First-principles data

Calculations on BeZnHg₃Te₅ (space group Pm) (-3% biaxial strain in the (001) plane, other dimensions held) with PBE0 yield a computed bandgap energy of 1.51 eV.
With r²SCAN, we obtain for y-yttrium pyrosilicate ((001) biaxial strain, ε = -2%) an E<sub>strained</sub> − E<sub>unstrained</sub> of 8.438 meV per atom and a mean in-plane stress σ<sub>∥</sub> (positive = tensile) of -5.087 GPa.
Calculations on In<sub>4</sub>Cd<sub>3</sub> (space group #166) (under 1.5 GPa pressure) with r²SCAN yield a density ρ of 7.763 g cm⁻³, a ⟨d<sub>NN</sub>⟩ of 3.106 Å and a relative volume change of -3.754 %.
With WC, we obtain for Sc<sub>4</sub>ZrFe<sub>5</sub> (space group #123) (under 6 GPa pressure) a magnetic moment of 0.38 μ_B/atom.
Calculations on cobalt oxyfluoride (space group #92) (two-up, two-down spin sequence) with HSE (remark: doubtful) yield a computed bandgap energy of 1.88 eV.
Calculations on AuCuIn<sub>2</sub>Si<sub>4</sub> (space group #156) with PET-MAD-S 1.6 (machine-learned potential) (remark: without LO-TO splitting) yield an ω<sub>max</sub>(Γ) of 290 1/cm.
With GGA-PBEsol, we obtain for Pt<sub>2</sub>Si<sub>3</sub> (space group #116) a volume of 15.3 Å³/atom.
With DFT-LDA, we obtain for C<sub>18</sub>H<sub>12</sub>P<sub>4</sub> (space group #2) (under 1 GPa pressure) a harmonic mean of the directional hole effective masses of 1.024 m₀.
Calculations on Zn4Te2SSe (space group Cm) with GGA-PBEsol yield an effective mass of electrons of 0.11 m₀.
With N12, we obtain for chromium diarsenide (space group #34) (under 10 GPa pressure) a volume of 14.9 Å³/atom.
Calculations on NaScRuH<sub>6</sub> (space group #216) (lattice parameters set to NaLaRuH<sub>6</sub> values) with r²SCAN yield a computed bandgap energy of 2.34 eV.
With GGA-PBEsol, we obtain for TiRhCoGe (space group #160) (remark: doubtful: the gap is so narrow that the bands may be inverted) an effective mass of electrons of 0.61 m₀.
Calculations on GeSiC (space group I-4m2) (+3% biaxial strain in the (001) plane, other dimensions held) with GGA-PBEsol yield a density of states within about 0.2 eV of the Fermi energy of 0.201 states/eV per atom, an E<sub>strained</sub> − E<sub>unstrained</sub> of 20.25 meV per atom and a mean in-plane stress σ<sub>∥</sub> (positive = tensile) of 7.176 GPa.
Calculations on Mg<sub>2</sub>Ta<sub>2</sub>O<sub>7</sub> (space group #227) with MACE-MPA-0 (machine-learned potential) (remark: without LO-TO splitting) yield an ω<sub>max</sub>(Γ) of 936 1/cm.
With WC, we obtain for Cs2Cu2ZrTe4 (space group C222) a harmonic mean of the directional hole effective masses of 0.841 m₀.
Calculations on a freestanding sheet of GST124 (+2% uniaxial strain along the shortest lattice vector) with r²SCAN yield an effective mass of electrons of 0.12 m₀.
Calculations on wurtzite mercuric sulfide with GGA-PBEsol yield a single-crystal elastic constant C44 of 13.05 GPa, a Poisson's ratio (Hill) of 0.381, a longitudinal sound speed in the polycrystalline material of 3.260 km/s, a polycrystalline shear wave velocity of 1.429 km/s and a Θ<sub>D</sub> (elastic) of 163.0 K. In the lab, HgS (cinnabar, P3121) shows a longitudinal speed of sound of 2.4 km/s and a transverse speed of sound of 1.27 km/s. In the lab, HgS (phase not stated) shows a Debye temperature of 152 K (calorimetric, extrapolated to 0 K).
Calculations on Cd<sub>6</sub>S<sub>5</sub>Se (space group #160) (under 2 GPa pressure) with r²SCAN yield a relative volume change of -3.086 %.
With r²SCAN, we obtain for In<sub>5</sub>GaAs<sub>2</sub>Sb<sub>4</sub> (space group #6) (+0.5% uniaxial strain parallel to [010]) (remark: doubtful) a density of states within about 0.4 eV of the Fermi energy of 0.455 states/eV per atom.
Calculations on In<sub>2</sub>SnSTe<sub>2</sub> (space group #156) with r2SCAN-L (remark: doubtful: it relaxed to a cell whose proportions differ from the given one's by over 8%) yield a density of states within about 0.2 eV of the Fermi energy of 0.148 states/eV per atom.
Calculations on Ni2SbAsO8 (space group Imm2) with SevenNet-0 (machine-learned potential) yield a volume of 10.5 Å³/atom.
Calculations on Rb<sub>2</sub>PdF<sub>3</sub>I (space group #38) with HSE yield an E<sub>f</sub> of -2.02 eV atom⁻¹.
With GGA-PBEsol, we obtain for Hf<sub>4</sub>FeCu<sub>3</sub> (space group #47) ((001) biaxial strain, ε = +2.4%) a magnetic moment of 0.02 μ_B/atom.
Calculations on Ta<sub>4</sub>Ir (space group #87) with SevenNet-0 (machine-learned potential) yield a volume of 17.5 Å³/atom.
Calculations on CaNi<sub>4</sub>O<sub>8</sub> (space group #166) with DFT-LDA (remark: doubtful: it includes the strain energy of another functional's geometry) yield an E<sub>f</sub> of -1.48 eV atom⁻¹.
Calculations on TiSi<sub>2</sub>O<sub>6</sub> (space group #5) (ε = +3.6% along [010], all other strain components zero) with HSE yield a computed bandgap energy of 6.03 eV.
Calculations on Cd2WNbN4 (space group P-6m2) with DFT-LDA yield a volume of 11.2 Å³/atom.
With HSE, we obtain for MoPt<sub>3</sub> (space group #166) a volume of 15.1 Å³/atom.
Calculations on TiSn4 (space group Cmmm) with rVV10 yield a bulk modulus B<sub>0</sub> of 59 GPa.
With WC, we obtain for CaRhSe3 (space group Cmcm) (+2% biaxial strain in the (001) plane) a density of states within about 0.2 eV of the Fermi energy of 0.603 states/eV per atom.
With DFT-LDA, we obtain for V4CrMn (space group P4/mmm) (+2.4% biaxial strain in the (100) plane) a density of states within about 0.2 eV of the Fermi energy of 0.799 states/eV per atom, an E<sub>strained</sub> − E<sub>unstrained</sub> of 18.95 meV per atom and a mean in-plane stress σ<sub>∥</sub> (positive = tensile) of 10.85 GPa.
Calculations on ZrAuAl (space group #74) with PET-MAD-S 1.6 (machine-learned potential) yield a shear modulus (VRH average) of 70.55 GPa, a Young's modulus (Voigt–Reuss–Hill average) of 177.8 GPa, a Poisson's ratio (Hill) of 0.260, a longitudinal sound speed in the polycrystalline material of 4.727 km/s, a polycrystalline shear wave velocity of 2.692 km/s and a Θ<sub>D</sub> (elastic) of 340.4 K.